## BPSG (Si28B6P4O75 model, Si:B:P = 14:3:2), reaction B-O + CH3OH → B-OCH3 + H-O of one molecule with one B-O bond, prior to reaction, with the molecule alongside one representative 1.36 Å bond between the attacked B, bound to 3 O, and the leaving O, bridging 1 B and 1 Si at 139°
r2SCAN+rVV10 results
remark: the glass is a bond-switching model; other bonds change too
Bader charge of the attacked B: 2.43 e
Bader charge of the leaving O: -1.62 e
Bader charge of the molecule's O: -1.27 e
Bader charge of the transferred H: 0.67 e